* dimer-reconstructed Ge(100)-(2×1) surface, each dimer atom capped by one H, after uptake of 2.3 HF nm⁻², 1.28 nm² cell: r2SCAN+rVV10 (remark: a rebuilt layer, which a real surface needn't reach; from a provisional projection) arithmetic mean of the H-Ge ICOHP over added H atoms bonded to 1 Ge -5.96 eV, average H–Ge ICOBI of added H atoms coordinated to 1 Ge 0.94